Calculated properties

Calculations on CuAlP2S6 [C2] with r2SCAN+rVV10 yield a total magnetic moment per atom of 0.00 μ_B/atom.

With r2SCAN+rVV10, we obtain for CuIn3Sb2Te2 [Cm] a total magnetic moment per atom of 0.00 μ_B/atom.

With r2SCAN+rVV10, we obtain for Ga3Mo(NO2)4(NO3)16 [P1] (remark: the magnetic order is undecided) a total magnetic moment per atom of 0.01 μ_B/atom.

With HSE06 hybrid DFT, we obtain for Zn2Zr3O8 [P4_332] a total magnetic moment per atom of 0.00 μ_B/atom.

With r2SCAN meta-GGA, we obtain for AuTi5N4 [R-3m] a total magnetic moment per atom of 0.00 μ_B/atom.

With r2SCAN+rVV10, we obtain for BiGaTeO6 [P-31c] a total magnetic moment per atom of 0.00 μ_B/atom.

With r2SCAN meta-GGA, we obtain for Ca11Sn(O2)6F12 [P1] a total magnetic moment per atom of 0.00 μ_B/atom.

With r2SCAN+rVV10, we obtain for NaIn(SeO4)2 [C2/m] a total magnetic moment per atom of 0.00 μ_B/atom.

With r2SCAN meta-GGA, we obtain for LaZr4N4 [I4/m] a total magnetic moment per atom of 0.00 μ_B/atom.

Calculations on Pr2TeO6 [P212121] with r2SCAN meta-GGA (remark: 4f moments left out) yield a total magnetic moment per atom of 0.00 μ_B/atom.

Calculations on Pd5SiSb [P4/mmm] with r2SCAN meta-GGA yield a total magnetic moment per atom of 0.00 μ_B/atom.

Calculations on Ca5Si2N6 [C2/m] with r2SCAN+rVV10 yield a total magnetic moment per atom of 0.00 μ_B/atom.

With r2SCAN meta-GGA, we obtain for CuPtPS2 [Cmc2_1] a total magnetic moment per atom of 0.00 μ_B/atom.

Calculations on Nb6FeRh [Pm-3] with r2SCAN+rVV10 yield a total magnetic moment per atom of 0.00 μ_B/atom.

Calculations on (NO2)8BiSb7F48 [Immm] with optB86b-vdW yield a total magnetic moment per atom of 0.00 μ_B/atom.

Calculations on Hf20VAg3Sn12 [P-31m] with r2SCAN meta-GGA yield a total magnetic moment per atom of 0.00 μ_B/atom.

Calculations on BaSr2Al5 [P6_3/mmc] with r2SCAN meta-GGA yield a total magnetic moment per atom of 0.00 μ_B/atom.

With r2SCAN+rVV10, we obtain for Ce2CuGe3 [P-6m2] a total magnetic moment per atom of 0.00 μ_B/atom.

Calculations on Ag2TiTeO6 [R3] with r2SCAN meta-GGA yield a total magnetic moment per atom of 0.00 μ_B/atom.

Calculations on pyrochlore iridate Y2Ir2O7 with r2SCAN meta-GGA yield a total magnetic moment per atom of 0.18 μ_B/atom.

With r2SCAN+U+rVV10, we obtain for Cu5Cr2O10 [P-1] a total magnetic moment per atom of 0.00 μ_B/atom.

With r2SCAN+rVV10, we obtain for CdSiN2 [I-42d] a total magnetic moment per atom of 0.00 μ_B/atom.

With HSE06 hybrid DFT, we obtain for Mg4InAl3Cr4S16 [P2/m] a total magnetic moment per atom of 0.00 μ_B/atom.

With r2SCAN meta-GGA, we obtain for Sc3AgN [I4/mcm] a total magnetic moment per atom of 0.00 μ_B/atom.

With HSE06 hybrid DFT, we obtain for jeppeite (K2Ti6O13) [C2/m] a total magnetic moment per atom of 0.00 μ_B/atom.

Calculations on Cd(IO3)F [P2_12_12_1] with HSE06 hybrid DFT yield a total magnetic moment per atom of 0.00 μ_B/atom.

With r2SCAN meta-GGA, we obtain for HoMo6Se8 [R-3] (remark: 4f moments left out) a total magnetic moment per atom of 0.00 μ_B/atom.

With r2SCAN meta-GGA, we obtain for CaLuIr4 [F-43m] a total magnetic moment per atom of 0.00 μ_B/atom.

Calculations on LiTbS2 [R-3m] with r2SCAN+rVV10 (remark: 4f moments left out) yield a total magnetic moment per atom of 0.00 μ_B/atom.

With r2SCAN meta-GGA, we obtain for Hf15ZrO32 [P1] a total magnetic moment per atom of 0.00 μ_B/atom.

With r2SCAN+U, we obtain for Mn2Sn3O8 [C2/m] a total magnetic moment per atom of 0.00 μ_B/atom.

With r2SCAN meta-GGA, we obtain for stannite Cu2HgSnSe4 [I-42m] a total magnetic moment per atom of 0.00 μ_B/atom.